compound; space group; case; theory; surface formation energy [J m-2]
Fe2P; Pnma; (100) surface, 11.0 Å film; PBEsol; 2.51